rhombohedral Ti2InN(11-20) surface (R3m), 4.6-Å-thick slab
functional: r2SCAN+SOC
work function Φ: 3.74 eV

LaIr2B2C (I4/mmm), (100) surface, 9.6 Å film
functional: DFT (r2SCAN)
work function Φ: 4.07 eV

Ag3In2Sn2 (C2/m), (110) surface, 9.0 Å film
functional: DFT (r2SCAN)
work function Φ: 4.31 eV

tetragonal ordered TaW0.2Mo0.8(110) surface (P4/mmm), 9.0-Å-thick slab
functional: DFT (LDA)
work function Φ: 4.53 eV

orthorhombic TaPt2Ni(100) surface (Pmmn), 4.4-Å-thick slab
functional: DFT-PBEsol
remark: doubtful: the cell's symmetry or starting geometry may have kept it from a lower structure
work function Φ: 5.09 eV

ZrMnPt2, (100)-oriented slab, approximately 8 Å thick, with Co on the outermost Mn sites
functional: hybrid DFT (HSE06)
remark: doubtful
work function Φ: 4.18 eV

orthorhombic NaCa3Bi2H(100) surface (Immm), 6.9-Å-thick slab
functional: hybrid DFT (HSE06)
work function Φ: 3.47 eV

ScCo4Sn2Ge4 (I-42m), (100) surface, 9.7 Å film
functional: DFT (r2SCAN)
work function Φ: 4.60 eV

orthorhombic Si2Te (Cmcm), freestanding sheet, 3-layer
functional: DFT (LDA)
work function Φ: 4.24 eV

NbS2 (R3m), sheet, 1 layer
functional: HISS
work function Φ: 5.51 eV

SrYPt2P2 (P-3m1), (11-20) surface, 4.1 Å film
functional: HISS
work function Φ: 3.71 eV

hexagonal NiCu(10-10) surface (P6_3/mmc), 8.6-Å-thick slab
functional: DFT-PBEsol
work function Φ: 5.05 eV

SrPd2Sb2, (100) film, about 14 Å thick, with Ni for the outermost Pd
functional: DFT (r2SCAN)
work function Φ: 3.97 eV

CaAgGe2, (010) film, about 8 Å thick (on the ordered crystal's own axes)
functional: hybrid DFT (HSE06)
work function Φ: 4.11 eV

Ti6SnSb2, (10-10)-oriented slab, thickness t ≈ 12 Å (ordered-cell indices)
functional: SG4
work function Φ: 3.82 eV

tetragonal Mg2La3In(110) surface (P4/mmm), 5.5-Å-thick slab
functional: hybrid DFT (HSE06)
work function Φ: 3.32 eV